1. Sn2Au15Sr2 (R-3m, No. 166): DFT-r2SCAN mean Bader effective charge QB of Sr 1.51 e, mean Bader effective charge QB of Au -0.26 e, mean Bader effective charge QB of Sn 0.44 e
2. La4Ir2Ag (R-3m): r²SCAN+rVV10 mean Bader effective charge QB of La 1.21 e, mean Bader effective charge QB of Ir -1.93 e, mean Bader effective charge QB of Ag -0.98 e
3. TlPd2Se3 (P-3m1): DFT-r2SCAN mean Bader effective charge QB of Tl 0.56 e, mean Bader effective charge QB of Pd 0.17 e, mean Bader effective charge QB of Se -0.30 e
4. Na2In2(HPO4)4·H2O (P-1): DFT-r2SCAN mean Bader effective charge QB of Na 0.91 e, mean Bader effective charge QB of In 2.14 e, mean Bader effective charge QB of H 0.65 e, mean Bader effective charge QB of P 3.89 e, mean Bader effective charge QB of O -1.50 e
5. C13H12O2S2 (P-1, No. 2): r²SCAN+rVV10 mean Bader effective charge QB of C -0.09 e, mean Bader effective charge QB of H 0.09 e, mean Bader effective charge QB of O -1.33 e, mean Bader effective charge QB of S 1.36 e
6. HgAg4Ge2S7 (Cc, No. 9): DFT-r2SCAN mean Bader effective charge QB of Ag 0.45 e, mean Bader effective charge QB of Hg 0.61 e, mean Bader effective charge QB of Ge 1.41 e, mean Bader effective charge QB of S -0.75 e
7. Cu2CaSrH6 (C2/c, No. 15): DFT-r2SCAN mean Bader effective charge QB of Sr 1.52 e, mean Bader effective charge QB of Ca 1.48 e, mean Bader effective charge QB of Cu 0.18 e, mean Bader effective charge QB of H -0.56 e
8. WV2Ti (F-43m, No. 216): DFT-r2SCAN mean Bader effective charge QB of Ti 1.05 e, mean Bader effective charge QB of V 0.41 e, mean Bader effective charge QB of W -1.86 e
9. AmCrO3 (Pnma, No. 62): r²SCAN+U mean Bader effective charge QB of Cr 1.86 e, mean Bader effective charge QB of Am 2.07 e, mean Bader effective charge QB of O -1.31 e
10. NiAgCa2N2 (Pmmm, No. 47): DFT-r2SCAN mean Bader effective charge QB of Ag 0.12 e, mean Bader effective charge QB of Ca 1.44 e, mean Bader effective charge QB of Ni 0.08 e, mean Bader effective charge QB of N -1.54 e
11. PbMgHgF6 (P-31c): DFT-r2SCAN mean Bader effective charge QB of Pb 1.66 e, mean Bader effective charge QB of Mg 1.79 e, mean Bader effective charge QB of Hg 1.32 e, mean Bader effective charge QB of F -0.79 e
12. CdMg2K3Cl9 (P-3m1, No. 164): r²SCAN+rVV10 mean Bader effective charge QB of K 0.90 e, mean Bader effective charge QB of Mg 1.74 e, mean Bader effective charge QB of Cd 1.25 e, mean Bader effective charge QB of Cl -0.83 e
13. Pt4Pd3Mn (C2/m, No. 12): DFT-r2SCAN mean Bader effective charge QB of Mn 1.00 e, mean Bader effective charge QB of Pd 0.00 e, mean Bader effective charge QB of Pt -0.25 e
14. Be2GeO4 (R-3): DFT-r2SCAN mean Bader effective charge QB of Be 1.77 e, mean Bader effective charge QB of Ge 2.50 e, mean Bader effective charge QB of O -1.51 e
15. Li3YBi2S6 (C2/m): DFT-r2SCAN mean Bader effective charge QB of Li 0.91 e, mean Bader effective charge QB of Y 2.03 e, mean Bader effective charge QB of Bi 1.38 e, mean Bader effective charge QB of S -1.25 e
16. alluaudite-like AgNi3H2P3O12: r²SCAN+U mean Bader effective charge QB of Ag 0.72 e, mean Bader effective charge QB of Ni 1.43 e, mean Bader effective charge QB of H 0.67 e, mean Bader effective charge QB of P 3.88 e, mean Bader effective charge QB of O -1.50 e
17. SnMgCa2Cl8 (P2/m, No. 10): r²SCAN+rVV10 mean Bader effective charge QB of Ca 1.61 e, mean Bader effective charge QB of Mg 1.75 e, mean Bader effective charge QB of Sn 1.38 e, mean Bader effective charge QB of Cl -0.79 e
18. Y3CeRb3Se8 (R-3m, No. 166): r²SCAN+rVV10 mean Bader effective charge QB of Rb 0.80 e, mean Bader effective charge QB of Ce 1.86 e, mean Bader effective charge QB of Y 1.97 e, mean Bader effective charge QB of Se -1.27 e
19. AgCs3Si4 (Pmmn, No. 59): DFT-r2SCAN mean Bader effective charge QB of Cs 0.74 e, mean Bader effective charge QB of Ag -0.35 e, mean Bader effective charge QB of Si -0.47 e
20. Au5Ag6Sb (Immm, No. 71): DFT-r2SCAN mean Bader effective charge QB of Ag 0.18 e, mean Bader effective charge QB of Au -0.27 e, mean Bader effective charge QB of Sb 0.28 e
21. BaS4O13 (C2/c, No. 15): DFT-r2SCAN mean Bader effective charge QB of Ba 1.79 e, mean Bader effective charge QB of S 3.92 e, mean Bader effective charge QB of O -1.34 e
22. IrY3Si3 (C2/m, No. 12): DFT-r2SCAN mean Bader effective charge QB of Y 1.57 e, mean Bader effective charge QB of Ir -1.82 e, mean Bader effective charge QB of Si -0.97 e
23. NiMgLa2O6 (R-3, No. 148): r²SCAN+U mean Bader effective charge QB of La 2.15 e, mean Bader effective charge QB of Mg 1.75 e, mean Bader effective charge QB of Ni 1.56 e, mean Bader effective charge QB of O -1.27 e
24. NbGaMg2N4 (Pmn21, No. 31): DFT-r2SCAN mean Bader effective charge QB of Mg 1.70 e, mean Bader effective charge QB of Ga 1.64 e, mean Bader effective charge QB of Nb 2.36 e, mean Bader effective charge QB of N -1.85 e